[r2SCAN+rVV10] Zn7Al2(Br2)2(OH)14Cl2F4 [P-1]: computed Kane energy EP of the lowest direct interband transition = 0.03 eV
[r2SCAN meta-GGA] orthorhombic TaZn2N3 [Imm2, #44], gap: HSE06, wavelength: 589, thickness: 500: computed Kane energy EP of the lowest direct interband transition = 1.96 eV
[r2SCAN meta-GGA] Zn3Ge2Te5 [R3m]: computed Kane energy EP of the lowest direct interband transition = 1.36 eV
[r2SCAN meta-GGA] monoclinic TiSi39C40 [Pm, #6], gap: HSE06, wavelength: 589, thickness: 500: computed Kane energy EP of the lowest direct interband transition = 0.01 eV
[r2SCAN meta-GGA] monoclinic W15Te6Se10S14 [Cm, #8]: computed Kane energy EP of the lowest direct interband transition = 0.00 eV
[r2SCAN meta-GGA] monoclinic Si3F10 [C2, #5]: computed Kane energy EP of the lowest direct interband transition = 2.98 eV
[r2SCAN meta-GGA] tetragonal Zn2CaBa2As2F4 [I4/mmm, #139], gap: G0W0, wavelength: 193, thickness: 500: computed Kane energy EP of the lowest direct interband transition = 0.00 eV
[r2SCAN+U] Ba2CuTeO6 [C2/m]: computed Kane energy EP of the lowest direct interband transition = 0.01 eV, computed offset of the absorption edge above Eg = 0.24 eV, birefringence (λ = 589 nm) = 0.293, refractive index at 589 nm = 2.34